Computed values

crystal & symmetry & case & method & remark & result \\
\hline
CdZn4Te5 & P3m1 & +1% biaxial strain in the (0001) plane & DFT-PBEsol & without LO-TO splitting & ω_max(Γ) 197 cm⁻¹ \\
B33 HfPt & Cmcm & - & DFT (LDA) & - & N(E) within ~0.2 eV of EF 0.435 states/eV per atom; average Fermi velocity 4.578 10⁵ m/s \\
AuAg2Pt3Ca3Sr3 & C2 & - & r2SCAN+SOC & - & N(E) within ~0.4 eV of EF 0.398 states/eV per atom \\
Rb2K2CdSb2 & R-3m & - & PET-OMat-S (machine-learned potential) & - & incompressibility 11 GPa \\
SrPdGe3 & I4mm & at 5 GPa & DFT (r2SCAN) & without LO-TO splitting & ω_max(Γ) 239 cm⁻¹ \\
Pd5SnSe2 & I4/mmm & - & rev-vdW-DF2 & doubtful: it includes the strain energy of another functional's geometry & formation energy per atom -0.29 eV per atom \\
Ga2STe2 & Imm2 & - & WC & - & formation energy per atom -0.39 eV per atom \\
Zn6CdTe7 & R3m & - & PET-OMAD-S (machine-learned potential) & - & incompressibility 47 GPa \\
ZnBeS2 & Pmc2_1 & - & DFT-PBEsol & doubtful & effective mass of electrons 0.38 m₀ \\
AlIn3O4 & Amm2 & - & PBEsol+D3(BJ)-ATM & - & formation energy per atom -1.63 eV per atom \\
Cu3Pt2 & R-3m & +2.4% biaxial strain in the (0001) plane, other dimensions held & SevenNet-l3i5 (machine-learned potential) & without LO-TO splitting & ω_max(Γ) 231 cm⁻¹ \\
Zn2Ba2O2SeTe & P3m1 & - & DFT (r2SCAN) & - & lowest ω_opt(Γ) (< 0 if imaginary) 42.44 cm⁻¹; orientation-averaged phonon thermal conductivity at 300 K 2.957 W m-1 K-1; κ_lat ⊥ c at 300 K 3.521 W m-1 K-1; lattice thermal conductivity parallel to c (300 K) 1.828 W m-1 K-1; average κL at 300 K (isotopically pure) 2.987 W m-1 K-1 \\
KTaSe2 & P-6m2 & - & PET-OMat-S+D3(BJ) (machine-learned potential) & - & mean atomic volume 22.0 A^3/atom \\
Ca2Co3Cu & R-3m & - & DFT-PBEsol & - & formation energy per atom 0.08 eV per atom \\
Y4CS2 & Cmmm & - & SevenNet-l3i5 (machine-learned potential) & - & mean atomic volume 23.5 A^3/atom \\
IrAgCu2 & P4/mmm & at 5 GPa & PET-OMat-S (machine-learned potential) & - & mean atomic volume 13.6 A^3/atom \\